formula & symmetry & system & theory & result \\
\hline
PbHgS2 & C2/m & - & r2SCAN-L & DOS near E$_{F}$ (about ±0.2 eV) 0.042 states/eV per atom \\
AlNi$_{5}$Se$_{2}$ & I4/mmm & - & r2SCAN+rVV10 & DOS near E$_{F}$ (about ±0.2 eV) 0.520 states/eV per atom \\
Ni$_{3}$Pt$_{2}$Fe$_{2}$ & Cmmm & +1% [100] uniaxial strain, lateral dimensions fixed & BEEF-vdW & DOS near E$_{F}$ (about ±0.2 eV) 1.082 states/eV per atom; spin polarization near E$_{F}$ -59.93 %; largest on-site spin moment 2.676 μ_B \\
RhLaMg$_{2}$ & Cmcm & - & optB86b-vdW & DOS near E$_{F}$ (about ±0.2 eV) 0.638 states/eV per atom \\